Simulation summary

HSE06 predicts that Zr$_{2}$Si (space group P$\bar{6}$2m, hexagonal) has an E$_{f}$ of -0.82 eV/atom. As measured, Zr2Si (I4/mcm) has a formation enthalpy of -210 kJ/mol (298 K).